## LaTeCl (space group Pnma)
HSE06+D3 results
calculated smallest valence-to-conduction band separation at the same k-point: 1.42 eV
crystal density: 6.20 g/cm3
energy relative to the most stable decomposition products: -29 meV atom⁻¹

## CaZn$_{5}$ (space group P6/mmm)
r2SCAN results
formation enthalpy: -0.27 eV per atom
experimental value: formation enthalpy = -138.1 kJ/mol, or -0.2386 eV/atom (ξ)

## silicon diselenide (SiSe$_{2}$) (space group P$\bar{3}$m1)
r2SCAN results
r2SCAN electron-phonon coupling constant λ at a doping of 0.1 electrons per atom: 0.39
Allen-Dynes logarithmic average frequency ω$_{ln}$ for n-type doping of 0.1 carriers per atom, calculated with r2SCAN: 17.1 meV
anisotropic T$_{c}$ at a doping of 0.1 electrons per atom (r2SCAN): 0.6 K
superconducting critical temperature T$_{c}$ with 0.1 added electrons per atom in r2SCAN: 0.6 K

## Bi$_{2}$CdMnO$_{6}$ (space group C2/c)
r2SCAN+U results
bulk elastic modulus: 112 GPa